DFT results

Crystal & Space group & Method & Result & measured \\
\hline
TiRuGe & P63/mmc, no. 194 & r2SCAN & density 8.473 g/cm³; mean distance to the nearest neighbour 2.558 Å; lattice constant a 4.342 Å; lattice constant c 5.318 Å; mean distance from the Ru site to its 11 nearest neighbours 2.715 Å & - \\
AgCu2Al3 & P-3m1, no. 164 & r2SCAN & density 6.204 g/cm³; mean distance to the nearest neighbour 2.592 Å; lattice constant a 4.291 Å; lattice constant c 5.303 Å; mean distance from the Ag site to its 8 nearest neighbours 2.672 Å & - \\
La3AlO & P4/mmm & r2SCAN & density 6.112 g/cm³; mean distance to the nearest neighbour 2.669 Å; lattice constant a 3.751 Å; lattice constant c 8.874 Å; mean distance from the Al site to its 8 nearest neighbours 3.307 Å & - \\
GaBiSe & P21/m, no. 11 & r2SCAN+D3(BJ) & density 6.662 g/cm³; mean distance to the nearest neighbour 2.567 Å; lattice constant a 6.247 Å; lattice constant b 3.976 Å; lattice constant c 7.529 Å; β of the conventional cell 107.6 ° & - \\
InSiTe2S & C2, no. 5 & r2SCAN+D3(BJ) & density 5.043 g/cm³; mean distance to the nearest neighbour 2.406 Å; lattice constant a 6.821 Å; lattice constant b 11.70 Å; lattice constant c 7.102 Å; β of the conventional cell 91.56 ° & - \\
In2Al5As6P & R3m, no. 160 & r2SCAN & density 4.171 g/cm³; mean distance to the nearest neighbour 2.459 Å; lattice constant a 4.079 Å; lattice constant c 70.02 Å; mean distance from the P site to its 4 nearest neighbours 2.484 Å & - \\
Al2PBi & Pmc21 & r2SCAN & density 4.753 g/cm³; mean distance to the nearest neighbour 2.474 Å; lattice constant a 4.151 Å; lattice constant b 7.230 Å; lattice constant c 6.845 Å; mean distance from the Bi site to its 4 nearest neighbours 2.712 Å & - \\
ErWO4 & Cmmm, no. 65 & PBEsol & density 8.940 g/cm³; mean distance to the nearest neighbour 1.987 Å; mean distance from the Er site to its 6 nearest neighbours 2.242 Å & - \\
Ga4As2BiP & I-4, no. 82 & r2SCAN & density 5.765 g/cm³; mean distance to the nearest neighbour 2.455 Å; lattice constant a 5.777 Å; lattice constant c 11.54 Å; mean distance from Bi to its 4 nearest neighbours 2.663 Å; mean distance from P to its 4 nearest neighbours 2.406 Å & - \\
GeSe & Cmcm & r2SCAN+rVV10 & density 4.802 g/cm³; mean distance to the nearest neighbour 2.381 Å; lattice constant a 3.615 Å; lattice constant c 4.168 Å; mean distance from the Ge site to its 4 nearest neighbours 2.433 Å & GeSe (orthorhombic, Pnma): density = 5.529 g/cm³ \\
ordered LiAlS0.5Se1.5 & C2, no. 5 & r2SCAN & density 3.135 g/cm³; mean distance to the nearest neighbour 2.362 Å; lattice constant a 12.02 Å; lattice constant b 5.826 Å; lattice constant c 5.768 Å; β of the conventional cell 118.0 ° & - \\
Sn5S2Se3 & Immm & r2SCAN & density 5.680 g/cm³; mean distance to the nearest neighbour 2.934 Å; lattice constant a 4.195 Å; lattice constant b 5.945 Å; lattice constant c 20.97 Å; mean distance from Sn to its 6 nearest neighbours 2.969 Å & - \\